formula	symmetry	method	magnetization M [μB/atom]
Bi2SnTe5	P4/mmm	r2SCAN+rVV10	0.00